Simulation summary

| formula | space group | functional | result |
|---|---|---|---|
| AlMn₄SiC₂ | P6̄m2 | r2SCAN | electrons per atom (filled shells, C 2p) 3.3; band centre from the Fermi level (filled shells, C 2p) -5.45 eV |
| C₆H₁₁BrN₂O | P1̄ | r2SCAN+rVV10 | electrons per atom (filled shells, N 2p) 3.8; band centre from the valence band top (filled shells, N 2p) -6.27 eV; electrons per atom (filled shells, Br 4p) 5.7; band centre from the valence band top (filled shells, Br 4p) -0.93 eV |
| Sr₂PtZn₃Ga₄ intermetallic | P4̄m2 | r2SCAN | electrons per atom (filled shells, Pt 5d) 9.1; band centre from the Fermi level (filled shells, Pt 5d) -3.32 eV; electrons per atom (filled shells, Zn 3d) 9.9; band centre from the Fermi level (filled shells, Zn 3d) -7.55 eV; electrons per atom (filled shells, Ga 4s) 1.5; band centre from the Fermi level (filled shells, Ga 4s) -6.31 eV |
| ScMnCu₄Al₂ intermetallic | P4/mmm | r2SCAN | electrons per atom (filled shells, Al 3p) 2.9; band centre from the Fermi level (filled shells, Al 3p) -3.26 eV |
| cesium potassium yttrium arsenide (Cs₂KYAs₂) | Ibam | r2SCAN+rVV10 | electrons per atom (filled shells, Cs 5p) 5.9; band centre from the valence band top (filled shells, Cs 5p) -9.60 eV; electrons per atom (filled shells, K 3p) 6.0; band centre from the valence band top (filled shells, K 3p) -14.42 eV; electrons per atom (filled shells, Y 4d) 1.9; electrons per atom (filled shells, As 4s) 1.7 |
| La2FeO5 | Pnma | r2SCAN+U | electrons per atom (filled shells, La 5d) 1.1; band centre from the Fermi level (filled shells, La 5d) -2.34 eV; electrons per atom (filled shells, La 4f) 0.2; band centre from the Fermi level (filled shells, La 4f) -1.32 eV; electrons per atom (filled shells, Fe 3d) 5.7; band centre from the Fermi level (filled shells, Fe 3d) -5.27 eV |
| potassium lithium protactinium telluride (KLiPaTe₃) | Cmcm | r2SCAN+rVV10 | electrons per atom (filled shells, K 3p) 6.0; band centre from the valence band top (filled shells, K 3p) -14.44 eV; electrons per atom (filled shells, Pa 6d) 2.5; electrons per atom (filled shells, Pa 5f) 1.8; band centre from the valence band top (filled shells, Pa 5f) -0.70 eV; electrons per atom (filled shells, Te 5s) 1.7 |
| Sc₆Ni₁₆Ga₇ intermetallic | Fm3̄m | r2SCAN | electrons per atom (filled shells, Sc 3d) 1.8; band centre from the Fermi level (filled shells, Sc 3d) -2.13 eV; electrons per atom (filled shells, Ni 3d) 8.9; band centre from the Fermi level (filled shells, Ni 3d) -2.02 eV; electrons per atom (filled shells, Ga 4s) 1.2; band centre from the Fermi level (filled shells, Ga 4s) -7.59 eV |